Calculated properties

## Cd2Zn3Te5 [Cm], neutral H interstitial, 30-atom cell
BEEF-vdW results
net spin magnetic moment per cell: 1 μB